Computed values

- Mg2HgZnSe4 (I-4): HSE12s E_mix (ref. Hg3ZnSe4 and Mg3ZnSe4, both I-42m) 1.307 meV/atom